- Mo3ReS8 in No. 44, -1% biaxial strain parallel to (001): GFN1-xTB (tight binding) (remark: doubtful: it relaxed to a cell whose proportions differ from the given one's by over 8%) DOS near E$_{F}$ (about ±0.4 eV) 0.232 states/eV per atom, strain energy per atom 1.144 meV/atom, average of the two in-plane principal stresses (tension taken as positive) -1.042 GPa
- In$_{2}$PI in #156, -0.8% biaxial strain in the (0001) plane: PBE+D3(BJ) strain component in the direction normal to (0001) 0.501 %
- AlB$_{2}$Sb$_{3}$ in #42: r2SCAN+rVV10 theoretical bandgap 0.00 eV
- CBTSe (BaCu$_{2}$SnSe$_{4}$) in #40, -0.8% biaxial strain in the (100) plane: PET-OMAD-S (machine-learned potential) strain energy per atom 0.611 meV/atom, average of the two in-plane principal stresses (tension taken as positive) -0.475 GPa
- CaMgOS in #160, at 5 GPa: PBE V/N 15.3 Å³/atom
- YSc$_{2}$N$_{3}$ in #12, -0.5% biaxial strain in the (100) plane: PBE lattice parameter a 17.11 angstrom, b lattice parameter 3.271 angstrom, lattice parameter c 5.668 angstrom, crystallographic density D$_{x}$ 4.901 g cm⁻³, avg. NN distance r$_{NN}$ 2.285 angstrom, d$_{min}$(Sc–first shell) 2.268 angstrom
- LuVAg in #42: PBEsol crystallographic density D$_{x}$ 9.714 g cm⁻³, avg. NN distance r$_{NN}$ 2.827 angstrom, lattice parameter a 4.500 angstrom, b lattice parameter 4.505 angstrom, average distance from the Ag site to its 14 nearest neighbors 3.119 angstrom
- Sc$_{2}$YLuO$_{6}$ in #156: PBEsol V/N 11.8 Å³/atom